DFT results

| formula | case | functional | remark | solution energy (taking up α-cristobalite and giving off monoclinic ZrO2) [eV per Si] |
|---|---|---|---|---|
| isolated slab with 6 metal-atom layers built from bulk P42/nmc ZrO2 in the (101) orientation | indexed on a 3.6 × 3.6 × 5.2 Å cell, with 2 H2O taken up on each face, doped with 1 Si for Zr per 45 Å² cell, dopants in the middle layers | r2SCAN on r2SCAN+rVV10 geometries | not checked against measurements | 1.144 |